Simulation summary

With r2SCAN, we obtain for Sr2Cu2Sn [Immm] an average volume per atom of 24.9 Å³ per atom.